Within ωB97M-V/SMD//B3LYP-D4 with no outer waters, the aqueous conversion of [GaF5]²⁻ (trigonal bipyramidal, singlet) to [GaF5(H2O)]²⁻ (octahedral, singlet) (liquid water as the balancing species) (remark: not checked against measurements) is found to have a ΔG° at 25 °C of 10.4 kJ/mol.

the aqueous conversion of [Ru(NH3)(H2O)5]⁴⁺ (octahedral, triplet) to [Ru(NH3)(H2O)6]⁴⁺ (capped octahedral, singlet) (liquid water as the balancing species) was studied in r2SCAN-D4/SMD//B3LYP-D4 with no outer waters (remark: not checked against measurements), where its ΔG° at 25 °C equals 51.7 kJ/mol.

Within ωB97M-V/SMD//B3LYP-D4 with no outer waters, the aqueous conversion of [Cu(C4H4O4)(H2O)5] (octahedral, doublet, ligand bound by 1 carboxyl O) to [Cu(C4H4O4)(H2O)2] (square planar, doublet, ligand bound by 2 carboxyl O) (balanced by liquid water; ligand, in any protonation state: succinate) (remark: not checked against measurements) is found to have a ΔG° at 25 °C of -1.7 kJ/mol.

Within ωB97M-V/SMD//B3LYP-D4 with no outer waters, the aqueous conversion of [Ga(C6H6O7)(H2O)4]⁺ (octahedral, singlet, ligand bound by 1 alcohol O and 1 carboxyl O, protonated at carboxyl O ×2) to [Ga(C6H7O7)(OH)(H2O)3]⁺ (octahedral, singlet, ligand bound by 1 alcohol OH and 1 carboxyl O, protonated at carboxyl O ×2 and coordinated alcohol O) (balanced by liquid water; ligand, in any protonation state: citrate) (remark: not checked against measurements) is found to have a ΔG° at 25 °C of 11.5 kJ/mol.

the aqueous conversion of [Zr(C2H5O2)(OH)3(H2O)] (distorted octahedral, singlet, ligand bound by 1 alcohol O and 1 alcohol OH, protonated at coordinated alcohol O) to [Zr(C2H6O2)(OH)4(H2O)] (octahedral, singlet, ligand bound by 1 alcohol OH, protonated at alcohol O and coordinated alcohol O) (balanced by liquid water; ligand, in any protonation state: ethylene glycol) was studied in r2SCAN-D4/SMD//B3LYP-D4 with no outer waters (remark: not checked against measurements), where its ΔG° at 25 °C equals 13.4 kJ/mol.

the aqueous conversion of [TiO(NO3)(OH)(H2O)3] (distorted octahedral, singlet, ligand bound by 1 O) to [TiO(NO3)(OH)(H2O)2] (octahedral, singlet, ligand bound by 2 O) (balanced by liquid water; ligand, in any protonation state: nitrate) was studied in LC-ωPBE-D3(BJ)/SMD//B3LYP-D4 with no outer waters (remark: not checked against measurements), where its ΔG° at 25 °C equals -6.2 kJ/mol.

Within LC-ωPBE-D3(BJ)/SMD//B3LYP-D4 with no outer waters, the aqueous conversion of [VO(C2H5NO2)(OH)2(H2O)2]⁺ (distorted octahedral, singlet, ligand bound by 1 carboxyl O, protonated at amine N) to [VO2(C2H5NO2)(H2O)2]⁺ (trigonal bipyramidal, singlet, ligand bound by 1 carboxyl O, protonated at amine N) (balanced by liquid water; ligand, in any protonation state: glycinate) (remark: not checked against measurements) is found to have a ΔG° at 25 °C of -15.5 kJ/mol.

Within r2SCAN-D4/SMD//B3LYP-D4 with no outer waters, the aqueous conversion of [Al(C4H2O4)(H2O)4]⁺ (octahedral, singlet, ligand bound by 2 carboxyl O) to [Al(C4H2O4)(H2O)5]⁺ (octahedral, singlet, ligand bound by 1 carboxyl O) (balanced by liquid water; ligand, in any protonation state: maleate) (remark: not checked against measurements) is found to have a ΔG° at 25 °C of 1.5 kJ/mol.